DFT results

With DFT (r2SCAN), we obtain for CaC2-I in I4/mmm (+1.5% uniaxial strain along [110], other dimensions held) a strain energy of 1.089 meV per atom and a σ (uniaxial, tension positive) of 1.558 GPa.
With DFT (LDA), we obtain for ScInN₂ in R3m (biaxially strained by +0.8% in the (0001) plane) a strain energy of 1.642 meV per atom and an average in-plane normal stress (+ tensile, − compressive) of 2.246 GPa.
Calculations on InGaAlP₃ in P3m1 (uniaxial strain ∥ [0001]: +1.6%) with PET-OMAD-S+D3(BJ) (machine-learned potential) yield a strain energy of 2.263 meV per atom and a σ (uniaxial, tension positive) of 2.113 GPa.
With PET-OMat-S (machine-learned potential), we obtain for fluorite-type niobium dihydride (uniaxial strain ∥ [001]: -1.2%) a strain energy of 0.687 meV per atom and a σ (uniaxial, tension positive) of -2.123 GPa.
With PBE+D4, we obtain for 2H-silicon carbide in P6₃mc (biaxially strained by -1.6% in the (11-20) plane) a strain energy of 9.467 meV per atom and an average in-plane normal stress (+ tensile, − compressive) of -9.231 GPa.
With rigid-ion Morse (force field), we obtain for MgZnO₂ in R-3m (biaxially strained by -0.75% in the (11-20) plane) a strain energy of 1.198 meV per atom and an average in-plane normal stress (+ tensile, − compressive) of -2.788 GPa.
With SevenNet-0 (machine-learned potential), we obtain for BeZnS2 in P3m1 (-2% uniaxial strain along [0001]) a strain energy of 2.886 meV per atom and a σ (uniaxial, tension positive) of -2.649 GPa.
With PET-OMAD-S (machine-learned potential), we obtain for hexagonal hafnium diboride (uniaxial strain ∥ [0001]: -1.6%) a strain energy of 2.556 meV per atom and a σ (uniaxial, tension positive) of -5.223 GPa.
Calculations on zinc blende gallium(III) arsenide (uniaxial strain ∥ [110]: -2.4%) with GFN1-xTB (tight binding) yield a strain energy of 3.506 meV per atom and a σ (uniaxial, tension positive) of -2.014 GPa.
With PET-MAD-S 1.6 (machine-learned potential), we obtain for BN in F-43m (-1% biaxial strain in the (110) plane) a strain energy of 3.683 meV per atom and an average in-plane normal stress (+ tensile, − compressive) of -10.19 GPa.
With DFT-PBE, we obtain for GaAl₂N₃ in P3m1 (biaxially strained by -1% in the (0001) plane) a strain energy of 3.451 meV per atom and an average in-plane normal stress (+ tensile, − compressive) of -4.755 GPa.
With DFT-PBEsol, we obtain for BaCu₂Se₂ in I4/mmm (biaxially strained by -0.5% in the (001) plane) a strain energy of 0.386 meV per atom and an average in-plane normal stress (+ tensile, − compressive) of -0.545 GPa.
With DFT-PBE, we obtain for vacancy-ordered double perovskite cesium hexachlorotitanate (+1.6% biaxial (001) strain at constant perpendicular cell length) a strain energy of 0.984 meV per atom and an average in-plane normal stress (+ tensile, − compressive) of 0.283 GPa.
Calculations on antifluorite sodium selenide (biaxially strained by +1% in the (001) plane) with SevenNet-0 (machine-learned potential) yield a strain energy of 0.769 meV per atom and an average in-plane normal stress (+ tensile, − compressive) of 0.447 GPa.
With DFT (r2SCAN), we obtain for zinc blende gallium antimonide in F-43m (biaxially strained by -2% in the (001) plane) a strain energy of 6.598 meV per atom and an average in-plane normal stress (+ tensile, − compressive) of -1.918 GPa.
With PET-OMat-S (machine-learned potential), we obtain for AlBN₂ in P3m1 (biaxially strained by +2.4% in the (10-10) plane) a strain energy of 14.80 meV per atom and an average in-plane normal stress (+ tensile, − compressive) of 11.73 GPa.